PBEsol+DMFT predicts that Pd4Se in P-421c has a highest long-lived on-site d-electron moment in the paramagnetic (PM) phase of 0.030 Bohr magnetons, a largest instantaneous d-shell moment m_inst of 0.695 Bohr magnetons and a mass enhancement m*/m of 1.083.